Simulation summary

| Compound | Symmetry | System | Theory | Remark | Result |
|---|---|---|---|---|---|
| Ag2HgGeTe2S2 | C2, No. 5 | positive charge carriers (holes) | HSE06 with spin–orbit coupling | - | Seebeck coefficient at 600 K and a carrier concentration of 1e+18 cm⁻³ 582 μV K⁻¹; Seebeck coefficient at 600 K and a carrier concentration of 1e+19 cm⁻³ 390 μV K⁻¹; Seebeck coefficient at 600 K and a carrier concentration of 1e+20 cm⁻³ 230 μV K⁻¹; Seebeck coefficient at 600 K and a carrier concentration of 1e+21 cm⁻³ 111 μV K⁻¹ |
| intermetallic Sr3Al2Sn2 | Immm, No. 71 | positive charge carriers (holes) | HSE06 with spin–orbit coupling | - | Seebeck coefficient at 600 K and a carrier concentration of 1e+18 cm⁻³ -4 μV K⁻¹; Seebeck coefficient at 600 K and a carrier concentration of 1e+19 cm⁻³ -4 μV K⁻¹; Seebeck coefficient at 600 K and a carrier concentration of 1e+20 cm⁻³ -5 μV K⁻¹; Seebeck coefficient at 600 K and a carrier concentration of 1e+21 cm⁻³ -9 μV K⁻¹ |
| calcium magnesium selenide CaMg5Se6 | C2/m, No. 12 | positive charge carriers (holes) | HSE06 with spin–orbit coupling | - | Seebeck coefficient at 600 K and a carrier concentration of 1e+18 cm⁻³ 632 μV K⁻¹; Seebeck coefficient at 600 K and a carrier concentration of 1e+19 cm⁻³ 434 μV K⁻¹; Seebeck coefficient at 600 K and a carrier concentration of 1e+20 cm⁻³ 243 μV K⁻¹; Seebeck coefficient at 600 K and a carrier concentration of 1e+21 cm⁻³ 93 μV K⁻¹ |
| calcium gallium oxide Ca5Ga6O14 | Cmc21, No. 36 | electrons as charge carriers | HSE06 with spin–orbit coupling | - | Seebeck coefficient at 600 K and a carrier concentration of 1e+18 cm⁻³ -464 μV K⁻¹; Seebeck coefficient at 600 K and a carrier concentration of 1e+19 cm⁻³ -269 μV K⁻¹; Seebeck coefficient at 600 K and a carrier concentration of 1e+20 cm⁻³ -104 μV K⁻¹ |
| silver mercury indium telluride AgHg2InTe4 | I-42m, No. 121 | electrons as charge carriers | HSE06 with spin–orbit coupling | - | Seebeck coefficient at 600 K and a carrier concentration of 1e+18 cm⁻³ -172 μV K⁻¹; Seebeck coefficient at 600 K and a carrier concentration of 1e+19 cm⁻³ -77 μV K⁻¹ |
| thallium(I) trithiocarbonate | C2/c, No. 15 | positive charge carriers (holes) | r2SCAN with spin–orbit coupling | - | Seebeck coefficient at 600 K and a carrier concentration of 1e+18 cm⁻³ 769 μV K⁻¹; Seebeck coefficient at 600 K and a carrier concentration of 1e+19 cm⁻³ 571 μV K⁻¹; Seebeck coefficient at 600 K and a carrier concentration of 1e+20 cm⁻³ 374 μV K⁻¹; Seebeck coefficient at 600 K and a carrier concentration of 1e+21 cm⁻³ 183 μV K⁻¹ |
| ordered CuIn0.5Al0.5Te2 | I-4, No. 82 | positive charge carriers (holes) | HSE06 with spin–orbit coupling | - | Seebeck coefficient at 600 K and a carrier concentration of 1e+18 cm⁻³ 549 μV K⁻¹; Seebeck coefficient at 600 K and a carrier concentration of 1e+19 cm⁻³ 353 μV K⁻¹; Seebeck coefficient at 600 K and a carrier concentration of 1e+20 cm⁻³ 173 μV K⁻¹; Seebeck coefficient at 600 K and a carrier concentration of 1e+21 cm⁻³ 63 μV K⁻¹ |
| thorium nitride iodide | P4/nmm, No. 129 | electrons as charge carriers | HSE06 with spin–orbit coupling | - | Seebeck coefficient at 600 K and a carrier concentration of 1e+18 cm⁻³ -568 μV K⁻¹; Seebeck coefficient at 600 K and a carrier concentration of 1e+19 cm⁻³ -371 μV K⁻¹; Seebeck coefficient at 600 K and a carrier concentration of 1e+20 cm⁻³ -186 μV K⁻¹; Seebeck coefficient at 600 K and a carrier concentration of 1e+21 cm⁻³ -99 μV K⁻¹ |
| BaCaGa4O8 | Imm2 | holes | HSE06 with spin–orbit coupling | - | Seebeck coefficient at 600 K and a carrier concentration of 1e+18 cm⁻³ 773 μV K⁻¹; Seebeck coefficient at 600 K and a carrier concentration of 1e+19 cm⁻³ 574 μV K⁻¹; Seebeck coefficient at 600 K and a carrier concentration of 1e+20 cm⁻³ 378 μV K⁻¹; Seebeck coefficient at 600 K and a carrier concentration of 1e+21 cm⁻³ 191 μV K⁻¹ |
| antiperovskite Rb3AuO | Pm-3m | holes | HSE06 with spin–orbit coupling | - | Seebeck coefficient at 600 K and a carrier concentration of 1e+18 cm⁻³ 811 μV K⁻¹; Seebeck coefficient at 600 K and a carrier concentration of 1e+19 cm⁻³ 618 μV K⁻¹; Seebeck coefficient at 600 K and a carrier concentration of 1e+20 cm⁻³ 420 μV K⁻¹; Seebeck coefficient at 600 K and a carrier concentration of 1e+21 cm⁻³ 225 μV K⁻¹ |
| CdGeAsP | I212121, No. 24 | electrons as charge carriers | r2SCAN with spin–orbit coupling | The undoped crystal's own electrons and holes change the coefficient by 10 μV/K or more up to 10¹⁸ per cm³ at 900 K, and the second set's often at heavier doping and lower temperature too. Those values hang on the gap, and on giving electrons and holes the same relaxation time. r2SCAN usually makes a gap too narrow. HSE06 gives these bands a gap of 1.07 eV | Seebeck coefficient at 600 K and a carrier concentration of 1e+18 cm⁻³ -241 μV K⁻¹; Seebeck coefficient at 600 K and a carrier concentration of 1e+19 cm⁻³ -98 μV K⁻¹; Seebeck coefficient at 600 K and a carrier concentration of 1e+20 cm⁻³ -103 μV K⁻¹ |
| SrInF5 | C2/c | electrons | r2SCAN with spin–orbit coupling | - | Seebeck coefficient at 600 K and a carrier concentration of 1e+18 cm⁻³ -524 μV K⁻¹; Seebeck coefficient at 600 K and a carrier concentration of 1e+19 cm⁻³ -328 μV K⁻¹; Seebeck coefficient at 600 K and a carrier concentration of 1e+20 cm⁻³ -147 μV K⁻¹ |